| Compound | Space group | System | Functional | Remark | ¹⁴N NQCC [MHz] | net spin within the atom's Voronoi cell [electrons] |
|---|---|---|---|---|---|---|
| BN | F-43m | Co on B's site, charge 0, spin 1, about Cs symmetry, nucleus: N with 3 B at 1.51 to 1.55 Å and 1 Co at 1.78 Å, 1.78 Å from the atom with the most spin, mean of 2 alike | r2SCAN on HSE06 geometries | - | -0.87 | 0.078 |
| wurtzite AlN | P63mc | O on N's site next to O on N's site, charge +1, spin 1/2, about Cs symmetry, nucleus: N with 4 Al at 1.88 Å, 3.59 Å from the atom with the most spin | r2SCAN on HSE06 geometries | this charge is never the stable one | 0.17 | 0.077 |
| β-Si3N4 | P63/m | Pd on Si's site, charge -2, spin 1, about Cs symmetry, nucleus: N with 2 Si at 1.65 Å and 1 Pd at 2.06 Å, 2.06 Å from the atom with the most spin | r2SCAN on HSE06 geometries | - | -2.17 | 0.186 |
| sinoite (Si2N2O) | - | defect pair of a P substitutional on Si and a P substitutional on Si, charge -1, spin 1/2, about C1 symmetry, nucleus: N with 2 Si at 1.71 to 1.74 Å and 1 P at 1.73 Å, 1.73 Å from the atom with the most spin | r2SCAN on HSE06 geometries | this charge is never the stable one | -2.56 | 0.071 |
| polar orthorhombic HfO2 | Pca21 | defect pair of a Mg substitutional on Hf and a N substitutional on O, charge +2, spin 1/2, on the O site with 3 Hf at a mean 2.10 Å, about C1 symmetry, nucleus: N with 2 O at 1.34 to 1.36 Å, 1 Mg at 2.29 Å and 1 Hf at 2.31 Å, part of the defect and with the most spin | r2SCAN on HSE06 geometries | the electron may be partly the host's own | 4.72 | 0.579 |
| wurtzite GaN | P63mc | Be on Ga's site next to Be on Ga's site, charge -1, spin 1/2, about Cs symmetry, nucleus: N with 1 Be at 1.77 Å and 2 Ga at 1.94 Å, with the most spin | r2SCAN on HSE06 geometries | - | 4.50 | 0.788 |
| ZrSiO4 | I41/amd | defect pair of an Al substitutional on Si and a N substitutional on O, charge +3, spin 1/2, about C1 symmetry, nucleus: N with 1 O at 1.16 Å, part of the defect and with the most spin | r2SCAN on HSE06 geometries | - | 6.87 | 0.693 |
| α-Al2O3 | R-3c | Mg on Al's site next to N on O's site, charge -1, spin 1/2, about C1 symmetry, nucleus: N with 3 Al at 1.86 to 1.96 Å and 1 Mg at 2.18 Å, part of the defect and with the most spin | r2SCAN on HSE06 geometries | - | 6.22 | 0.829 |
| zinc-blende GaAs | F-43m | Ga on As's site next to N on As's site, charge -1, spin 1/2, about C1 symmetry, nucleus: N with 4 Ga at 2.03 to 2.07 Å, part of the defect, 3.96 Å from the atom with the most spin | r2SCAN on HSE06 geometries | - | -0.57 | -0.001 |
| GaP (gallium phosphide) | - | defect pair of a N substitutional on P and a Si substitutional on Ga, charge 0, spin 1/2, about Cs symmetry, nucleus: N with 1 Si at 1.83 Å and 3 Ga at 2.12 to 2.14 Å, part of the defect, 1.83 Å from the atom with the most spin | r2SCAN on HSE06 geometries | probably depends on the cell's size | 0.54 | 0.083 |